| crystal | case | functional | remark | charge state with minimum formation energy at the Si₀.₅Ge₀.₅ VBM [e] | stable charge state at the CBM of Si₀.₅Ge₀.₅ [e] |
|---|---|---|---|---|---|
| Ge vacancy near the heterointerface of Si₀.₅Ge₀.₅ coherently grown on Si(001) | 0.7 Å into the Si0.5Ge0.5 from interface 1, at a site bonded to 1 Ge + 3 Si | HISS | one site in one model; shallow levels aren't counted; a nearby site is lower; a lower state of another sort isn't counted; includes a wider rearrangement of the stack | 0.00 | -2 |
| a Si dangling bond (backed by one Ge, one O and one Si) near the interface of HfO2/SiO2 on Si0.5Ge0.5(001) strained to Si | 0.6 Å into the Si0.5Ge0.5 from interface 1, the upper (001) face of Si0.5Ge0.5 against SiO2 | HISS | one site in one model; shallow levels aren't counted | 1 | 0.00 |
| H_i near the SiO₂/Si-strained Si₀.₅Ge₀.₅(001) interface | 5.6 Å into the amorphous SiO2 from interface 1, bonded to 1 O at charge +1, bonded to 1 Si at charge -1 | HISS | one site in one model; shallow levels aren't counted; its depth differs with its charge | 1 | -1 |